Co₂IrNi₃GeSi₅ [Pmm2, orthorhombic]; PBEsol; average DOS within approximately ±0.4 eV of the Fermi level: 0.402 states/eV per atom; spin polarization near the Fermi level: -9.03 %; largest single-site spin moment (m_max): 0.509 μB; ΔH_mix relative to Co₃Ni₃GeSi₅ (Pmm2) and Ir₃Ni₃GeSi₅ (Pmm2): 28.50 meV per atom
ZrNbMn2 [P4/mmm]; PBEsol; magnetization M: 0.10 μ_B/atom
chalcopyrite CdGeAs2 [I-42d], Te substituting for Cd, 1 in 8; PBEsol; substitution energy E_sub: 1.69 eV
LiSn₃BiTe₅, film, in (11-20) orientation,, film thickness ~9 Å, plane indexed on the ordered lattice; PBEsol; theoretical minimum vertical band gap: 0.600 eV
SrNi₃Ge₂ [P6₃/mmc, hexagonal], (10-10) face, 6.9 Å slab; PBEsol; average DOS within approximately ±0.2 eV of the Fermi level: 0.799 states/eV per atom
ordered ZnSi₀.₅Ge₀.₅P₂ [I-4, tetragonal]; AK13; theoretical band gap: 1.96 eV
Nb₂RhAu₂ [Immm, orthorhombic], (010) face, 8.0 Å slab; r²SCAN; average DOS within approximately ±0.2 eV of the Fermi level: 0.839 states/eV per atom
Rb2NbF2Br4 [C2/m], (110) surface, 5.9 Å film; r²SCAN (remark: doubtful: a missing or small moment may come from starting with too little spin, or none); vacuum work function: 4.22 eV
La2TiZnBiAsO2 [I212121]; r²SCAN; average nearest-neighbor distance around Bi (CN = 4): 2.786 Å
Hf₄TiC₂N₃ [Immm, orthorhombic], P-for-C substitution, 1 out of 6; r2SCAN+SOC; average DOS within approximately ±0.4 eV of the Fermi level: 0.323 states/eV per atom
strontium tin oxide (SrSnO₃) [P2₁/m, monoclinic], P-for-O substitution (site 2 of 3), 1 out of 18; r²SCAN; total spin magnetic moment of the cell: 1 μB; largest single-site spin moment (m_max): 0.491 μB
RaCdSbF [P4/nmm], As substituting for Sb, 1 in 8; r2SCAN+rVV10+SOC; theoretical maximum gap around the Fermi energy: 0.221 eV; theoretical ε(lowest unoccupied) − ε(highest occupied): 0.221 eV
LaCo2Ga5 [Immm], (100) surface, 4.0 Å film; HSE06; theoretical band gap: 0.00 eV
IrRh₂Ni₂Al₅ [P4/mmm, tetragonal], (110) face, 6.2 Å slab; SG4; vacuum work function: 4.79 eV
Ti₂Nb₂In, film, in (010) orientation,, ~11 Å thick, indexed on the ordered crystal's axes, outermost In replaced by Sn; PBEsol; average DOS within approximately ±0.2 eV of the Fermi level: 1.170 states/eV per atom; spin polarization near the Fermi level: 3.14 %; largest single-site spin moment (m_max): 0.137 μB
Ti₃V₂N₄ [C2/m, monoclinic], (110) face, 11.1 Å slab; PBEsol; vacuum work function: 3.89 eV
Zr2Ni2Ag [P4/mbm], Cu substituting for Ni, 1 in 12; r²SCAN; unit-cell edge length a: 7.096 Å; length of lattice vector c: 3.285 Å; mean distance between the dopant and its 9 nearest neighbours: 2.709 Å; relative variation of the volume per atom: 0.432 %
Cu3Si2 [R-3m], (10-11) surface, 4.6 Å film; r²SCAN (remark: doubtful); average DOS within approximately ±0.2 eV of the Fermi level: 0.290 states/eV per atom
Nb₂Pt₂S₇Br [P3m1, trigonal], middle impurity pair; PET-OMat-S (machine-learned potential) (remark: doubtful: it includes the strain energy of another functional's geometry); defect pairing energy (negative when pairing is favourable): 1.172 eV
Mg3Au2Zn4 [C2/m], (010) surface, 4.3 Å film; PBEsol; vacuum work function: 4.02 eV
Ag₂GeSSe₂ [Cmc2₁, orthorhombic], (100) face, 6.1 Å slab; HISS; theoretical minimum vertical band gap: 2.644 eV
beta-selenium(IV) oxide, Cr-for-Se substitution (site 2 of 2), 1 out of 8; r²SCAN (remark: doubtful: it includes the strain energy of another functional's geometry); substitution energy E_sub: -2.77 eV
ordered ZnS₀.₁₂₅Se₀.₁₂₅Te₀.₇₅ [Pmm2, orthorhombic], neutral Te self-interstitial, 32-atom simulation cell, with respect to the elemental phases; r²SCAN; formation enthalpy: 2.11 eV
TaPt [P4/nmm, tetragonal], (110) face, 14.2 Å slab; HSE12s; theoretical band gap: 0.00 eV; vs experiment: bulk TaPt (phase not stated): band gap = 0 eV (a metal, no gap)
Sc₆CoNiIn₄ [I4/mmm, tetragonal]; mBEEF; average DOS within approximately ±0.4 eV of the Fermi level: 0.535 states/eV per atom; spin polarization near the Fermi level: -17.59 %; largest single-site spin moment (m_max): 1.492 μB
AgZnAsO₄ [I-4, tetragonal], (100) face, 5.0 Å slab; r2SCAN+rVV10 (remark: doubtful: it includes the strain energy of another functional's geometry); surface energy γ: 0.66 J m-2
Pb₄Sn₃Se₂Te₅ [Cm, monoclinic]; PBEsol0 (remark: doubtful); theoretical maximum gap around the Fermi energy: 0.904 eV; theoretical ε(lowest unoccupied) − ε(highest occupied): 0.904 eV
CaIr₂B₂, film, in (010) orientation,, thickness of about 9 Å, with substitution of the outermost Ca by Sr; HSE06; average DOS within approximately ±0.2 eV of the Fermi level: 0.310 states/eV per atom
Hf₄FePt [P4/mcc, tetragonal]; vdW-DF3-opt2; theoretical band gap: 0.00 eV
VTeSe₄ [C2/m, monoclinic]; rVV10; average DOS within approximately ±0.2 eV of the Fermi level: 0.389 states/eV per atom; spin polarization near the Fermi level: 73.09 %; isotropic shear modulus μ (Hill approximation): 14.63 GPa; isotropic Young's modulus in the Voigt–Reuss–Hill (VRH) scheme: 38.59 GPa; largest single-site spin moment (m_max): 1.325 μB; Poisson's ratio (Voigt–Reuss–Hill average): 0.319
Co4Pd [R-3m], (10-11) surface, 6.6 Å film; optB88-vdW; average DOS within approximately ±0.2 eV of the Fermi level: 1.150 states/eV per atom; spin polarization near the Fermi level: -72.61 %; largest single-site spin moment (m_max): 1.952 μB
TaPd [P4/nmm, tetragonal], Y-for-Pd substitution, 1 out of 16; SG4; average DOS within approximately ±0.4 eV of the Fermi level: 0.701 states/eV per atom